DFT results

Al4SbN3 [No. 4] by DFT-HSE06 → formation enthalpy -0.82 eV/atom
EuLa2Ga3 [No. 123] by DFT-r2SCAN → formation enthalpy -0.59 eV/atom
BeZnGe2N4 [No. 82] by DFT-r2SCAN → formation enthalpy -0.51 eV/atom
CaAlPO [No. 186] by SOGGA11 → formation enthalpy -1.84 eV/atom
La2YMoO6 [No. 1] by DFT-HSE06 (remark: not the ground state) → formation enthalpy -3.10 eV/atom
Rb2SiF2Cl4 [No. 12] by PET-MAD-S 1.6 (machine-learned potential) → formation enthalpy -2.32 eV/atom
LaIr3Cu2 [No. 191] by DFT (LDA) (remark: doubtful: it includes the strain energy of another functional's geometry) → formation enthalpy -0.28 eV/atom
Au3Cd [Pm-3m] by MACE-MPA-0 (machine-learned potential) → formation enthalpy -0.13 eV/atom
AuCuIn2Te4 [No. 121] by WC → formation enthalpy -0.21 eV/atom
PtZnAg2 [P-6m2] by SevenNet-0 (machine-learned potential) → formation enthalpy 0.00 eV/atom
LuScTi4Co6 [No. 139] by WC (remark: doubtful: it includes the strain energy of another functional's geometry) → formation enthalpy -0.36 eV/atom
NbSi2C3 [No. 186] by DFT-PBEsol → formation enthalpy 0.02 eV/atom
MgNi2Al [No. 123] by DFT-r2SCAN → formation enthalpy -0.42 eV/atom
LuH2S2Cl [No. 11] by MACE-MPA-0 (machine-learned potential) (remark: doubtful: it relaxed to a cell whose proportions differ from the given one's by over 8%) → formation enthalpy -1.20 eV/atom
CaY2Cu2Au [No. 107] by r²SCAN+D3(BJ)-ATM → formation enthalpy -0.41 eV/atom
Au2SiS3 [Cc] by PBEsol+D3(BJ) (remark: doubtful: it includes the strain energy of another functional's geometry) → formation enthalpy -0.28 eV/atom
Mn5Mo [No. 12] by DFT-PBEsol → formation enthalpy 0.11 eV/atom
Na3InI3Cl3 [No. 1] by r²SCAN+D3(BJ)-ATM → formation enthalpy -1.57 eV/atom
Y3SnAs4 [No. 221] by DFT (LDA) → formation enthalpy -1.16 eV/atom
Pb3Si5 [No. 160] by DFT-PBEsol → formation enthalpy 0.42 eV/atom
ordered CaSn0.5Ge0.5As2 [No. 82] by DFT-HSE06 → formation enthalpy -0.57 eV/atom
WTiMoS6 [No. 156] by DFT (LDA) (remark: doubtful: it includes the strain energy of another functional's geometry) → formation enthalpy -1.13 eV/atom
Ba2Rh2Al [No. 166] by r²SCAN+SOC → formation enthalpy -0.51 eV/atom
YZrSb2 [No. 166] by DFT-r2SCAN → formation enthalpy -1.06 eV/atom